Simulation summary

* amorphous MoO₃ surface bearing 4.1 OH groups per square nanometer, a model of the native oxide on Mo metal, reaction Ru(EtCp)(NC4H4) → RuC11H13N(H)* (in which the surface's O-H bond parts, with what it took from the surface in brackets; Ru(EtCp)(NC4H4) = (ethylcyclopentadienyl)(pyrrolyl)ruthenium), lateral cell area 1.46 nm², under 10 Pa of gas: transition-state theory on r²SCAN+rVV10 (remark: this method missed its lab check on sticking probabilities; a higher saddle may lie on the way; no saddle was found; one patch of a glass that a learned potential made) log10(forward TOF / s⁻¹) at 250 °C, without the back reaction 4.2
* dried amorphous SiO2, with strained, exposed Si and 1.4 free OH per nm², reaction RuO4 → RuO4* (with its Ru=O added across a bond of the surface's Si, which opens), 1.45 nm² cell, gas at 10 Pa: transition-state theory on rev-vdW-DF2//r²SCAN+rVV10 (remark: this method missed its lab check on sticking probabilities; no saddle was found; one patch of a glass that a learned potential made; the slab has a lower form) log10(forward TOF / s⁻¹) at 250 °C, without the back reaction 4.2
* amorphous HfO2 with 6.7 OH per nm², reaction PhPO3H2 → C6H6O3P* + H* (by O-H scission; PhPO3H2 = phenylphosphonic acid), 1.19 nm² cell, gas at 10 Pa: transition-state theory on rev-vdW-DF2//r²SCAN+rVV10 (remark: this method missed its lab check on sticking probabilities; no saddle was found; one patch of a glass that a learned potential made) log10(forward TOF / s⁻¹) at 250 °C, without the back reaction 4.3
* amorphous WO3 with 4.1 OH per nm² (a model of tungsten's native oxide), reaction BuPO3H2 → PC4H11O3(H)* (in which the surface's O-H bond parts, with what it took from the surface in brackets; BuPO3H2 = butylphosphonic acid), 1.46 nm² cell, gas at 10 Pa: transition-state theory on HSE06-D3(BJ)//r²SCAN+rVV10 (remark: r2SCAN+rVV10 missed its lab check on sticking probabilities; no saddle was found; one patch of a glass that a learned potential made) log10(forward TOF / s⁻¹) at 250 °C, without the back reaction 4.3
* amorphous Ta₂O₅ surface bearing 4.7 OH groups per nm², reaction Ru(EtCp)(NC4H4) → RuC11H13N(H)* (in which the surface's O-H bond parts, with what it took from the surface in brackets; Ru(EtCp)(NC4H4) = (ethylcyclopentadienyl)(pyrrolyl)ruthenium), lateral cell area 1.27 nm², under 10 Pa of gas: transition-state theory on rev-vdW-DF2//r²SCAN+rVV10 (remark: this method missed its lab check on sticking probabilities; no saddle was found; one patch of a glass that a learned potential made; the path is probably at a poor site; the slab has a lower form) log10(forward TOF / s⁻¹) at 250 °C, without the back reaction 4.2
* clean (110) surface of molybdenum, reaction MoO2Cl2 → MoO2Cl* + Cl* at a full inhibitor layer of C6H6 (bound by C6H6 → C6H5* + ½ H2; 2.6 per nm²), less one molecule per cell,, lateral cell area 1.54 nm², under 10 Pa of gas: transition-state theory on r²SCAN+rVV10 (remark: not checked against measurements; with estimated vibrations) log10(forward TOF / s⁻¹) at 400 °C, without the back reaction 4.2
* clean TiN (100) facet, reaction Ru(tmm)(CO)3 → Ru(tmm)(CO)2* + CO* (Ru(tmm)(CO)3 = tricarbonyl(trimethylenemethane)ruthenium) at a full inhibitor layer of trimethoxy(propyl)silane (bound by Si(nPr)(OMe)3 → SiC5H13O2* + CH3O*; 1.7 per nm²), lateral cell area 1.78 nm², under 10 Pa of gas: transition-state theory on rev-vdW-DF2//r²SCAN+rVV10 (remark: not checked against measurements; its electronic state is in doubt; no saddle was found; the products lie above the transition state; with estimated vibrations) log10(forward TOF / s⁻¹) at 250 °C, without the back reaction -4.2
* bare C54-phase TiSi₂(001), reaction MoO2Cl2 → MoO2Cl* + Cl* at a full inhibitor layer of butanethiol (bound by BuSH → C4H9S* + H*; 5.1 per nm²), less one molecule per cell,, lateral cell area 1.57 nm², under 10 Pa of gas: transition-state theory on r²SCAN+rVV10 (remark: not checked against measurements; from a constrained structure, not a true saddle; the slab has a lower form; with estimated vibrations) log10(forward TOF / s⁻¹) at 400 °C, without the back reaction 4.2